Calculated properties

When Nb2 Ti1 [P-3m1, #164] (no spin) is calculated with r2SCAN, the calculated bandgap is 0.0 eV.

When β-CdIn2Se4 [I-4, #82] is calculated with r²SCAN+rVV10, the V/N is 29 Å³ per atom.